First-principles data

We ran PBEsol on HSE06 geometries on an aluminum atom occupying a zirconium lattice site complexed with a silicon atom occupying a zirconium lattice site (AlZr–SiZr) in monoclinic ZrO₂ (charge 0, spin 1/2, about C1 symmetry, nucleus: Zr with 7 O at 2.07 to 2.22 Å, 2.22 Å from the atom with the most spin) (remark: a lower, rearranged state exists; the isotropic part lacks core polarization) and found that its axial hyperfine parameter b of ⁹¹Zr (defined by A∥ = a + 2b) is 0.47 MHz.